Simulation summary

TASK run on H_i near the a-Al₂O₃/a-SiO₂ interface, 4.9 Å into the amorphous Al2O3 from interface 2, bonded to 1 O at charge +1, bonded to 2 Al at charge -1 (remark: one site in one model; includes a wider rearrangement of the stack; not converged with the cell's size; the same calculation in HSE06 missed its lab check) finished: E(+1/-1) − EV, with EV of amorphous Al₂O₃ = 2.80 eV